HSE predicts that MgHfF6 (Fm-3m) has a net magnetic moment μ of 0.00 μB per atom.

r2SCAN+U predicts that FeF3 (P6322) has a net magnetic moment μ of 0.00 μB per atom.

r²SCAN predicts that Ba₃Si₂B₆O₁₆ (P1̄, #2) has a net magnetic moment μ of 0.00 μB per atom.

r2SCAN+rVV10 predicts that PbAs₂O₆ (P3̄1m, #162) has a net magnetic moment μ of 0.00 μB per atom.

GGA-PBE gives AlSbO₃ (R3̄, #148) a net magnetic moment μ of 0.00 μB per atom.

r2SCAN+rVV10 predicts that IrTcI4Cl2 (C2/m) has a net magnetic moment μ of 0.00 μB per atom.

r²SCAN predicts that the magnesium zinc nitride Mg₂ZnN₂ (P3m1, #156) has a net magnetic moment μ of 0.00 μB per atom.

GGA-PBE gives Li₄OI₂ (P6̄, #174) a net magnetic moment μ of 0.00 μB per atom.